First-principles data

Calculations on Mo(111): cyclo[CH2CH2CH2CHCH]* → cyclo[CH2CH2CHCHCH]* + H* with r²SCAN+rVV10//rev-vdW-DF2 (remark: not checked against measurements) yield a reaction energy (each species adsorbed separately) of -0.29 eV.

With optB88-vdW//rev-vdW-DF2, we obtain for SiCl3OC(CH3)(CHC(CH3)(O))* → acac* + SiCl3* on the Ru/Si-terminated (110) surface of CsCl-type RuSi (acac: acetylacetonate) (remark: not checked against measurements; a lower, chelated state may have been missed) a reaction energy (each species adsorbed separately) of -0.57 eV.

Calculations on W(CO)4(ads) → W(CO)3(ads) + CO(ads) on Si-terminated t-WSi2(112) with RPBE//rev-vdW-DF2 (remark: this method puts whole depositions too far uphill) yield a reaction energy (each species adsorbed separately) of -0.45 eV.

Calculations on the reaction O-H* + Ru(EtCp)(NC4H4) → O-Ru(EtCp)* + pyrrole (Ru(EtCp)(NC4H4) = (ethylcyclopentadienyl)(pyrrolyl)ruthenium) at a full inhibitor layer of acetic acid (bound by AcOH + OH* → C2H3O2* + H2O; 0.7 per nm²) on methylated a-SiO2 representing SiOCH, with surface densities of 2.8 nm⁻² for Si-CH3 and 1.4 nm⁻² for OH (in-plane cell area 1.45 nm²) with rev-vdW-DF2//r²SCAN+rVV10 (remark: not checked against measurements; one patch of a glass that a learned potential made; the slab may have a lower form) yield a reaction energy (from the separated reactants to the adsorbed products) of 0.49 eV and a reaction energy (from the separated reactants to the separated products) of 1.44 eV.